Simulation summary

In16O23(O2) (space group P1, No. 1), NM calculation by r2SCAN => computed band gap 1.3 eV